According to r2SCAN, Zr2BN (Cmcm) has a ΔHf of -1.37 eV atom⁻¹.

At the r2SCAN level, WNiPt (C2/c) shows a ΔHf of -0.18 eV atom⁻¹.